Computed values

According to HISS, the (110) tetragonal LaYAgCu surface (P4mm, tetragonal) (7.5 Å film) has a workfunction of 3.07 eV.
According to PET-MAD-S 1.6 (machine-learned potential), a Sn_Bi center in hexagonal SrCuBi (P-6m2, hexagonal) (1 in 8) has a substitutional energy of 0.52 eV.
According to PBEsol, a Na_Sn center in LN-type ZnSnO3 (1 in 8) has a total spin magnetic moment of the cell of 3 μ_B and a maximum local spin moment of 0.212 μ_B.
According to PBEsol, orthorhombic NaCaClBr2 (Cmcm, orthorhombic) has an enthalpy of formation of -2.05 eV per atom.
According to BEEF-vdW, the (110) surface of RhPdZnAl (P4mm) (6.4 Å film) has a workfunction of 4.89 eV.
According to r2SCAN+D3(BJ)-ATM, monoclinic CsRbIn2O2 (Cm, monoclinic) has a hole effective mass (harmonic mean over directions) of 1.046 m_e.
At the r2SCAN+D3(BJ)-ATM level, a Na_Ti center (7-fold site) in tetragonal Ti5Se4 (I4/m, tetragonal) (10% Na) shows a DOS near E_F (about ±0.4 eV) of 0.733 states/eV per atom.
At the PBEsol+DMFT level, trigonal Ti3Ta3C4Si2 (P-3m1, trigonal) shows a largest lasting magnetic moment of any d shell in the paramagnetic regime of 0.053 μ_B and a max. instantaneous d moment of 1.562 μ_B.
According to PBEsol, a Sb_Cu center in 2H-YCuO2 (1 in 8) (remark: doubtful: the moment doesn't fit the electron count, so bands are partly filled on this k-mesh) has a total spin magnetic moment of the cell of 0.875 μ_B and a maximum local spin moment of 0.124 μ_B.
According to rVV10, monoclinic ordered Hf0.75Zr0.25Cl2 (Cm, monoclinic) has a V/N of 21.6 A^3/atom.
According to MACE-MPA-0 (machine-learned potential), a Ca_Ba center (12-fold site) in tetragonal BaGe3 (I4/mmm, tetragonal) (1 in 8) has a substitutional energy of 0.23 eV.
At the PBEsol level, a Ge_P center in monoclinic H2MnPCO6 (C2/m, monoclinic) (1 in 4) shows a substitutional energy of 2.84 eV.
According to OFR2, cubic IrO2 (Pa-3, cubic) has a DOS near E_F (about ±0.4 eV) of 0.625 states/eV per atom.
According to r2SCAN, a F_O center (next to 4 Eu) in Eu2Hf2O7 pyrochlore (1 in 28) has a DOS near E_F (about ±0.4 eV) of 0.257 states/eV per atom, a spin polarisation in the vicinity of the Fermi level of 99.99 %, a total spin magnetic moment of the cell of 49 μ_B and a maximum local spin moment of 6.154 μ_B.
At the r2SCAN+SOC level, the (100) tetragonal RhPt surface (P4/nmm, tetragonal) (10.9 Å film) shows a DOS near E_F (about ±0.2 eV) of 1.616 states/eV per atom.
At the HSE06 level, a neutral V_F center in orthorhombic Ca5NbN4F2 (Amm2, orthorhombic) (36-atom cell, from the pure elements) (remark: doubtful: it includes the strain energy of another functional's geometry) shows a ΔE_f of 5.00 eV.